First-principles data

Calculations on the reaction O-Sn(NMe2)3* + H → O-Sn(NMe2)2* + HNMe2 (ligand's removal by a hydrogen atom; following O-H* + Sn(NMe2)4 → O-Sn(NMe2)3* + HNMe2; the grafted Sn is bonded to one O of the surface) on OH-terminated α-cristobalite SiO$_{2}$(101), 4.9 single SiOH/nm² (surface supercell of 1.63 nm²) with RPBE//r²SCAN+rVV10 (remark: not checked against measurements; the surface has already gained unpaired spins) yield an energy of adsorption before reaction, with negative values for bound states of -0.59 eV.

With rev-vdW-DF2//r²SCAN+rVV10, we obtain for the etch step (*Si)2(*SiH)Si(OH) + H2O(g) → (*Si)(*SiH)Si(OH)2 + *SiH (H2O breaking the Si-Si back bond) on Si(100)-2×1 with the dangling bond of every dimer atom saturated by one H (in-plane cell area of 1.18 nm²) (remark: not checked against measurements) an energy change on adsorption of the intact reactant (negative if bound) of -0.47 eV, a ΔE (separated reactants → product) of -0.28 eV and a ΔE$_{rxn}$ (separated reactants → product, best site found) of -0.32 eV.

Calculations on the reaction AsH3(g) → AsH2* + H* (dissociative adsorption) at the two atoms of one dimer (bare Ge and bare Ge) on otherwise hydrogen-terminated Si(001) 2x1 surface (surface supercell of 2.36 nm²) with HSE06-D3(BJ)//r²SCAN+rVV10 (remark: not checked against measurements) yield an energy of adsorption before reaction, with negative values for bound states of -0.94 eV and a reaction energy ΔE, separated reactants → product of -2.14 eV.